Computed values

Within hybrid DFT (HSE06), a Cl atom occupying an O lattice site (2-fold site) in NaCdVO4 (#63) (on 1 of 16 sublattice sites) is found to have a theoretical widest gap near the Fermi level of 2.783 eV, a theoretical gap between filled and empty levels of 2.783 eV and a net spin moment of the cell of 1 μB.
A neutral Cl vacancy (site 1 of 2) in RbYIn2Cl6 (#146) (30-site supercell) was studied in DFT (r2SCAN), where its theoretical widest gap near the Fermi level equals 2.169 eV and its theoretical gap between filled and empty levels equals 0.771 eV.
Pb4Se3Te (P4/mmm) was studied in HSE12, where its theoretical widest gap near the Fermi level equals 0.739 eV and its theoretical gap between filled and empty levels equals 0.739 eV.
Ti substituting for In in InAlSe3 (Cc) (1 in 6) was studied in DD-r²SCANH (remark: doubtful), where its theoretical widest gap near the Fermi level equals 2.192 eV.
Cd3HgSe2Te2 (Cm) was studied in HSEsol, where its theoretical widest gap near the Fermi level equals 0.816 eV and its theoretical gap between filled and empty levels equals 0.816 eV.
Within HISS, a Bi atom occupying a Ba lattice site in tetragonal barium tungstate (on 1 of 4 sublattice sites) is found to have a theoretical widest gap near the Fermi level of 4.280 eV, a theoretical gap between filled and empty levels of 1.519 eV, a net spin moment of the cell of 1 μB and a largest spin moment on one atom of 0.258 μB.
TiGeSe6 (#2) was studied in M05-2X, where its theoretical widest gap near the Fermi level equals 2.980 eV and its theoretical gap between filled and empty levels equals 2.980 eV.
Within DD-r²SCANH, a neutral native Cd interstitial in Cd4HgZnS6 (#156) (36-site supercell) is found to have a theoretical widest gap near the Fermi level of 1.780 eV and a theoretical gap between filled and empty levels of 1.780 eV.